Calculated properties

[LDA] Sc₃LaN (space group Pm-3m, No. 221), oxygen substitutional on nitrogen (ON), 25% O: lattice constant a = 4.537 Å, mean distance from the doped site to its 6 nearest neighbours = 2.288 Å, change in volume per atom = -0.115 %
[PET-OMat-S (machine-learned potential)] HfTiCo₂Sb₂ (space group R3m, No. 160): volume = 17.9 Å³/atom
[PBE] NiCuAl3 (space group P3m1), Si substituting for Al (next to 6 Al, 2 Cu and 3 Ni), 1 in 18 (remark: doubtful): density of states within about 0.4 eV of the Fermi level = 0.218 states/eV per atom
[PBEsol] Ta₂NbN₃, thin (10-10)-oriented layer, about 14 Å thick (on the ordered crystal's own axes): work function = 4.69 eV
[PBE+D3(BJ)] GaVTe₄ (space group P2/m, No. 10): density of states within about 0.4 eV of the Fermi level = 0.588 states/eV per atom, largest spin moment on one atom = 1.148 μB
[LDA] Ag₂InGaTe₄ (space group I-4, No. 82): volume = 30.5 Å³/atom
[PBE] (010)-oriented ScNbGa₂Sb₂ surface (space group Amm2, No. 38), 7.9 Å film: calculated band gap = 0.00 eV
[PBE] Ta2ReRu (space group Fm-3m): calculated band gap = 0.00 eV
[PBE+D3(BJ)] TaSnS4 (space group P2/m): lowest optical phonon at the zone centre (negative if imaginary) = 34.77 cm⁻¹
[PBE0] Mg₂CdHgI₈ (space group Pm, No. 6) (remark: doubtful: it includes the strain energy of another functional's geometry): energy of mixing from MgHgI4 and MgCdI4 in the P21/m structure = 0.003 meV/atom
[PBEsol] GeSi2N4 (space group Imma), Al substituting for Ge, 1 in 4 (remark: doubtful): substitution energy = -1.44 eV
[PBE] CsCl-type LaZn (space group Pm-3m), (110) surface, 5.3 Å film: mean distance to the nearest neighbour = 3.077 Å, distance between the film's outermost nuclei = 2.874 Å, shortest distance between two atoms = 3.077 Å